DFT results

Crystal  Space group  Method  Atomic volume [Å3/atom]
Nb6Mn4AgPd  I4/mmm  hybrid DFT (HSE06)  15.2
La2Y2PSbBi2  P2/m  PET-OMAD-S (machine-learned potential)  30.4